[r²SCAN] TiPd2Pt (space group No. 63): magnitude of CQ(Pd) = 82.6 MHz, frequency of the uppermost Pd NQR line = 24.7 MHz